First-principles data

r2SCAN run on TaMoSi (space group P-62m, no. 189) finished: nearest neighbours (Mo–Si) = 2.44 Å, nearest neighbours (Ta–Si) = 2.68 Å
r2SCAN+rVV10 run on GdI (space group R-3m, no. 166) finished: nearest neighbours (Gd–I) = 3.12 Å
r2SCAN+U run on MgVSiO5 (space group P1, no. 1) finished: nearest neighbours (Si–O) = 1.62 Å, nearest neighbours (V–O) = 1.69 Å, nearest neighbours (Mg–O) = 2.01 Å
r2SCAN run on FeCoAl12 (space group Amm2, no. 38) finished: nearest neighbours (Fe–Al) = 2.40 Å, nearest neighbours (Co–Al) = 2.42 Å
r2SCAN+rVV10 run on La4IrSeS2 (space group P2/m, no. 10) finished: nearest neighbours (La–Ir) = 2.85 Å, nearest neighbours (La–S) = 2.92 Å, nearest neighbours (La–Se) = 3.01 Å
r2SCAN+rVV10 run on LiSr2PaS5 (space group Cmc21, no. 36) finished: nearest neighbours (Li–S) = 2.32 Å, nearest neighbours (Pa–S) = 2.52 Å, nearest neighbours (Sr–S) = 2.89 Å
r2SCAN run on Sr2In7Ge (space group P-4m2, no. 115) finished: nearest neighbours (In–In) = 2.79 Å, nearest neighbours (In–Ge) = 2.87 Å, nearest neighbours (Sr–In) = 3.74 Å
r2SCAN+U run on SrNiF5 (space group C2/c) finished: nearest neighbours (Ni–F) = 1.78 Å, nearest neighbours (Sr–F) = 2.39 Å
r2SCAN run on Mg7Al (space group I4/mmm, no. 139) finished: nearest neighbours (Mg–Al) = 3.07 Å, nearest neighbours (Mg–Mg) = 3.07 Å
r2SCAN+rVV10 run on C12H8CuN2O4 (space group C2/c, no. 15) finished: nearest neighbours (H–C) = 1.08 Å, nearest neighbours (C–O) = 1.23 Å, nearest neighbours (N–C) = 1.33 Å, nearest neighbours (N–Cu) = 1.88 Å
r2SCAN run on LiTlP2O7 (space group P21, no. 4) finished: nearest neighbours (P–O) = 1.52 Å, nearest neighbours (Li–O) = 1.95 Å, nearest neighbours (Tl–O) = 2.18 Å
r2SCAN run on Hf3Ti2Al4 (space group C2/m, no. 12) finished: nearest neighbours (Ti–Al) = 2.62 Å, nearest neighbours (Al–Al) = 2.66 Å, nearest neighbours (Hf–Al) = 2.90 Å
r2SCAN+rVV10 run on indium sulfide (space group Imm2, no. 44) finished: nearest neighbours (In–S) = 2.39 Å
r2SCAN run on Rb2K3TcO6 (space group C2/m) finished: nearest neighbours (Tc–O) = 1.89 Å, nearest neighbours (K–O) = 2.59 Å, nearest neighbours (Rb–O) = 2.71 Å
r2SCAN+rVV10 run on Cs3Ce3SnS8 (space group R-3m, no. 166) finished: nearest neighbours (Sn–S) = 2.69 Å, nearest neighbours (Ce–S) = 2.82 Å, nearest neighbours (Cs–S) = 3.49 Å
r2SCAN run on La2NiCuC (space group P4/mmm, no. 123) finished: nearest neighbours (Ni–C) = 1.81 Å, nearest neighbours (La–C) = 2.67 Å, nearest neighbours (La–Cu) = 3.22 Å
r2SCAN run on LaMgPtGe2 (space group I-4m2, no. 119) finished: nearest neighbours (Ge–Ge) = 2.50 Å, nearest neighbours (Mg–Ge) = 2.61 Å, nearest neighbours (Pt–Ge) = 2.61 Å, nearest neighbours (La–Ge) = 3.26 Å
r2SCAN run on Y2Ni5Si4 (space group Fmmm, no. 69) finished: nearest neighbours (Ni–Si) = 2.22 Å, nearest neighbours (Y–Si) = 3.00 Å
r2SCAN run on ruthenium monosilicide (space group C2/m, no. 12) finished: nearest neighbours (Ru–Si) = 2.43 Å
r2SCAN run on ScTi2Zn2 (space group C2/m, no. 12) finished: nearest neighbours (Ti–Zn) = 2.70 Å, nearest neighbours (Sc–Zn) = 2.80 Å
r2SCAN run on MgAlCrS4 (space group Imma, no. 74) finished: nearest neighbours (Al–S) = 2.24 Å, nearest neighbours (Cr–S) = 2.42 Å, nearest neighbours (Mg–S) = 2.50 Å
r2SCAN run on BiAmO2Cl2 (space group P4mm) finished: nearest neighbours (Bi–O) = 2.29 Å, nearest neighbours (Am–O) = 2.37 Å, nearest neighbours (Am–Cl) = 3.01 Å
r2SCAN+rVV10 run on Fr2GeSe3 (space group C2/m) finished: nearest neighbours (Ge–Se) = 2.30 Å, nearest neighbours (Fr–Se) = 3.59 Å
r2SCAN run on Ba3CaLa2Cu6O13 (space group Cm, no. 8) finished: nearest neighbours (Cu–O) = 1.80 Å, nearest neighbours (Ca–O) = 2.33 Å, nearest neighbours (La–O) = 2.46 Å, nearest neighbours (Ba–O) = 2.74 Å
r2SCAN+rVV10 run on Rb6Au2ICl3 (space group C2/m, no. 12) finished: nearest neighbours (Rb–Cl) = 3.25 Å, nearest neighbours (Rb–Au) = 3.43 Å, nearest neighbours (Rb–I) = 3.54 Å
r2SCAN run on Ba2Au4InGe3 (space group P-4m2, no. 115) finished: nearest neighbours (Au–Ge) = 2.61 Å, nearest neighbours (Au–In) = 2.77 Å, nearest neighbours (Ba–Au) = 3.50 Å
r2SCAN+rVV10 run on TlIn4Br5 (space group Immm, no. 71) finished: nearest neighbours (In–Br) = 3.27 Å, nearest neighbours (Tl–Br) = 3.28 Å
r2SCAN run on ZnAu2F12 (space group C2/c, no. 15) finished: nearest neighbours (Au–F) = 1.88 Å, nearest neighbours (Zn–F) = 2.02 Å
r2SCAN run on Y2MgZn3 (space group P-3m1, no. 164) finished: nearest neighbours (Mg–Zn) = 2.93 Å, nearest neighbours (Y–Zn) = 2.93 Å
r2SCAN+rVV10 run on Cs2CeCu2Se4 (space group C2/m, no. 12) finished: nearest neighbours (Cu–Se) = 2.43 Å, nearest neighbours (Ce–Se) = 2.85 Å, nearest neighbours (Cs–Se) = 3.53 Å
r2SCAN run on RbCuGaF6 (space group C2, no. 5) finished: nearest neighbours (Ga–F) = 1.85 Å, nearest neighbours (Cu–F) = 1.93 Å, nearest neighbours (Rb–F) = 2.79 Å
r2SCAN+rVV10 run on Rb3Pm3ZrS8 (space group R-3m, no. 166) finished: nearest neighbours (Zr–S) = 2.61 Å, nearest neighbours (Pm–S) = 2.80 Å, nearest neighbours (Rb–S) = 3.30 Å